Heusler InAg2Tm / DFT (PBE) / shear modulus 23.3 GPa / E-modulus 64 GPa
VNbP [Pnma] / r2SCAN meta-GGA / shear modulus 119.7 GPa / E-modulus 305 GPa
Gd2Ir6Be11 [R-3m] / r2SCAN meta-GGA / shear modulus 71 GPa / E-modulus 186 GPa
IrLi2P [P6_3/mmc] / r2SCAN meta-GGA / shear modulus 27 GPa / E-modulus 73 GPa
HgCsBO3 [P-6] / r²SCAN+rVV10 / shear modulus 6 GPa / E-modulus 16 GPa
OsIrCu2Zn4 [Amm2] / r2SCAN meta-GGA / shear modulus 57 GPa / E-modulus 155 GPa
Al2LaLiB6 [I4/mmm] / DFT (PBE) / shear modulus 68 GPa / E-modulus 171 GPa
Mo2VP3 [P6_3/mmc] / r2SCAN meta-GGA / shear modulus 145 GPa / E-modulus 354 GPa
W2O5F [P4/mmm] / DFT (PBE) / shear modulus 105 GPa / E-modulus 267 GPa
Zn2AuGd [Fm-3m] / r2SCAN meta-GGA / shear modulus 32 GPa / E-modulus 85 GPa
TaZr3C2N2 [R-3m] / r2SCAN meta-GGA / shear modulus 181.8 GPa / E-modulus 446 GPa
AlCuTi2B5 [Cmcm], spin-paired calculation / r2SCAN meta-GGA / shear modulus 192 GPa / E-modulus 447 GPa